Ca3ScNSb2 (Immm), -0.5% strain applied along the [010] axis by MACE-MPA-0 (machine-learned potential) → cell volume per atom 24 Å^3/atom
W3MoCu2Al10 (P4/mmm), (001) plane strained biaxially by +1% by DFT-HSE06 → calculated electronic band gap 0.0 eV